DFT results

Within LAK on r2SCAN geometries, an O atom (bonded to 1 In and 3 Zn; 3.63 Å from the defect) at interstitial H (charge +1; as a hydroxyl; nearest metals Ga at 2.4 Å, In at 2.5 Å, In at 2.7 Å, In at 2.9 Å and In at 3.0 Å) in amorphous InGaZnO4 (remark: such values missed their lab check; a learned potential made the glass; the sign means little, as η is near 1) is found to have an electric quadrupole coupling constant C_Q of the O-17 nucleus of -2.28 MHz.